Calculated properties

sapphire (aluminum(III) oxide), W_i, spin state with total moment 1 μB for defect charge +3 and 2 μB for defect charge +2, metastable form of the defect at charge +3 / HSE06 hybrid DFT (remark: one charge is never the lowest (negative U); the same atoms are lower as another defect; from an extrapolated curve; such barriers missed their lab check, and real ones can be far lower) / classical thermal barrier for hole capture from the 1D configuration-coordinate model, starting charge state +2: 0.96 eV
a single Mg adatom at a close-packed step of Cu(100) / r²SCAN+rVV10 (remark: this method missed its lab check on metal adatoms) / adsorption energy of the adatom attached to the step from the lower terrace, free-atom reference (negative = bound): -2.531 eV
amorphous In-Ga-Zn-O (In:Ga:Zn = 2:1:2), O atom (bonded to 3 In and 1 Ga; 2.96 Å from the defect) at an O vacancy (charge 0; the missing O was bonded to 2 In and 1 Ga; nearest metals In at 1.5 Å, In at 2.0 Å, Ga at 2.1 Å, Ga at 3.2 Å and Zn at 3.4 Å) / HSE06 on r²SCAN geometries (remark: such values missed their lab check; a learned potential made the glass) / oxygen-17 quadrupolar coupling C_Q: 2.73 MHz
fluorine adatom on gold (111) / r²SCAN+rVV10 / adatom–Au bond length (shortest) at the lowest-barrier diffusion transition state: 2.28 Å / adatom height at the transition state of the easiest hop, relative to the clean surface's outermost atom: 1.58 Å / atoms-in-molecules (AIM) charge at the saddle point of the minimum-barrier hop: -0.66 e / magnitude of the adatom's Hirshfeld spin moment at the transition state of the lowest-barrier hop: 0.00 μ_B
rutile SnO2 with 4.7 substitutions per nm² (2 Br for one O) on its originally clean (110) facet, simulation cell with a 1.29 nm² cross-section parallel to the surface / r²SCAN+rVV10 (remark: from a provisional projection; sensitive to the slab's thickness) / mean ICOHP per Br–Sn bond, added Br with 2 Sn neighbours: -3.63 eV / ICOBI_avg (Br–Sn) for added Br with 2 Br–Sn bonds: 0.50
BeSe (beryllium selenide) in F-43m, #216, (111)[11-2] shear loading, all other σij = 0 / GGA-PBEsol (remark: the same calculation in r2SCAN missed its lab check; another distortion may set in much earlier) / τ_ideal (true shear stress, first peak): 8.78 GPa
the gas-phase silylation ReF6 + Si2H6 → Re(SiH3)F5 + SiH3F / ωB97X-D3(BJ) / new Re–Si bond length in the first product: 2.50 Å / Re-Si Mayer BO (bond formed, product 1): 0.91 / Hirshfeld atomic charge of rhenium in product 1: 0.72 e / distance between the newly bonded Si and F atoms in the second product: 1.61 Å / MBO of the newly formed Si–F bond in product 2: 1.06 / Si Hirshfeld charge (product 2): 0.43 e
adsorbate-free Co (0001) facet, N atom (bonded to 3 C; one of 2 alike) of intact adsorbed 1,3-dimethylimidazol-2-ylidene, surface concentration Γ = 1.19 nm⁻² / r²SCAN ΔSCF on r²SCAN+rVV10 geometries (remark: not checked against measurements; the hole is probably overscreened in this small cell) / core-level N 1s binding-energy shift (relative to N bonded to 3 C in gaseous IMe, after adding the adsorbate-free surface's work function): -0.15 eV / final-state (screening) part of the N 1s shift (relative to N bonded to 3 C in gaseous IMe, after adding the adsorbate-free surface's work function): -2.38 eV
cubic aluminum monophosphide, Cu_i, defect charge of +1 / r²SCAN + T-matrix (remark: not checked against measurements; the defect's scattering is probably a little low; a charged defect's resonance can depend on the cell's size) / lowest resonance frequency of phonon scattering from scattering phase shifts, sharp and broad resonances alike: 2.4 THz
[Au(C2HO4)(H2O)](aq), linear, singlet, ligand bound by 1 carboxyl O, protonated at carboxyl O; ligand, in any protonation state: oxalate / B3LYP-D4/C-PCM with no outer waters / O-H bond distance (most positive H): 0.975 Å / zero-point energy (ZPE): 165.0 kJ mol⁻¹ / coordination number of the Au center: 2
α-cristobalite SiO2(101) with a surface OCH3 density of 4.9 nm⁻², C atom (in C2H6N; bonded to 3 H and N; one of 2 alike) of reacted SiMe3(NMe2) (split into C3H9Si (on O) and C3H9N (with CH3 from the slab, with no bond to the surface)), surface concentration Γ = 0.61 nm⁻² / HSE06 ΔSCF on r²SCAN+rVV10 geometries (remark: its lab check passed, but had no case like this; other products may be lower) / binding energy Eb of the carbon 1s level with respect to the vacuum level of the surface without adsorbates (calibrated to one measured line): 290.16 eV
hydroxylated bixbyite In2O3(111), with 3.4 bridging OH per nm², reaction O-GaEt2* + H2O → O-GaEt(OH)* + C2H6 (co-reactant's ligand exchange; following O-H* + GaEt3 → O-GaEt2* + C2H6; the grafted Ga is bonded to one O and one OH of the surface), 1.78 nm² cell / r²SCAN+rVV10 (remark: this method missed its lab check on barriers; a higher saddle may lie on the way; the barrier may be largely the molecule's release from another site) / surface reaction barrier from the adsorbed reactant, E_act: 1.30 eV / ETS relative to separated reactants: 0.14 eV / reverse barrier from the adsorbed products: 1.34 eV